First-principles data

Ti3Fe2Ga [P4/mmm], (101) surface, 8.3 Å film | PBEsol | calculated band gap: 0.00 eV
ordered Sc2In0.5Al0.5, (11-20) surface slab, approx. thickness 7 Å, Ga instead of the outermost Al | vdW-DF3-opt2 | calculated band gap: 0.00 eV
cesium indium bismuth iodide Cs2InBiI6 [No. 148], (10-10) surface plane, film 5.1 angstroms in thickness | PBEsol | calculated band gap: 0.99 eV
Ta3W intermetallic, (110) surface slab, thickness: approx. 9 Å | PBEsol | calculated band gap: 0.00 eV